- CoCu [P-6m2], on the lattice of RhCo: PBE average nearest-neighbour interatomic distance 2.600 Å, average Cu-site bond length (12 nearest neighbors) 2.628 Å